Calculated properties

gaseous GeH2(NCMe), name: (acetonitrile)dihydridogermanium / ωB97M-V//ωB97X-D3(BJ) / Ge 4p AO contribution to the excess-electron MO (fragmented anion): 99 % / RMS orbital radius r_rms of the additional electron in the fragmented negative ion: 2.0 Å